DFT results

Nb8AsP7 in C2, +1.5% uniaxial strain along [100], other dimensions held | DFT (PBE) | energy relative to the unstrained cell: 4.426 meV/atom | uniaxial stress, positive in tension: 5.897 GPa
Mn2ZnAl in P4/mmm, -1.6% uniaxial strain along [001] | DFT (PBE) | net moment: 1.26 μB/atom
stannous chloride, 2D slab, in the unit cell of PbCl2 | HSE06@PBE | computed band gap: 3.17 eV
PbSiCTe in R3m, No. 160 | rVV10 (remark: without LO-TO splitting) | top optical phonon: 886 cm-1